Simulation summary

## N_O defect near the interface between amorphous Al2O3 and the amorphous InGaZnO4 beneath it, distance from interface 1 into the amorphous InGaZnO4: 2.5 Å
r2SCAN meta-GGA results
remark: one site in one model; a metastable level in HSE06; the glass itself may hold the carrier; the same calculation in HSE06 missed its lab check
thermodynamic charge-state transition energy (0/-1) measured from the valence band top of amorphous InGaZnO4: 0.87 eV